Computed values

Within AM05, RhPt2Ge2 in P-3m1 is found to have a formation energy per atom of -0.30 eV atom⁻¹. Ta2WVC4 in Cmmm was studied in HSE06 hybrid DFT (remark: doubtful: it includes the strain energy of another functional's geometry), where its formation energy per atom equals -0.41 eV atom⁻¹.